Simulation summary

Task: estimate the r²SCAN result for Ag3TaO4 (space group I-43m).
Answer: total magnetic moment per atom 0.0 Bohr magnetons per atom

Q: What does r²SCAN give for Mg4NiO5 (space group Fdd2) (remark: the magnetic order is undecided)?
A: The total magnetic moment per atom is 0.2 Bohr magnetons per atom.

Task: estimate the r²SCAN result for PdZr8As4Te8 (space group R-3m).
Answer: total magnetic moment per atom 0.0 Bohr magnetons per atom

Task: estimate the r²SCAN+rVV10 result for LaScSe3 (space group Pnma).
Answer: total magnetic moment per atom 0.0 Bohr magnetons per atom

Task: estimate the r²SCAN+rVV10 result for BaGaAsO (space group Cmcm).
Answer: total magnetic moment per atom 0.0 Bohr magnetons per atom

Task: estimate the B3LYP result for Cu16O24Si7Sn (space group P1, #1).
Answer: total magnetic moment per atom 0.0 Bohr magnetons per atom

Task: estimate the r²SCAN+rVV10 result for Ba4MnCu4Al (space group P2/m).
Answer: total magnetic moment per atom 0.0 Bohr magnetons per atom

Task: estimate the r²SCAN+rVV10 result for FInO (space group P6_3mc, #186).
Answer: total magnetic moment per atom 0.0 Bohr magnetons per atom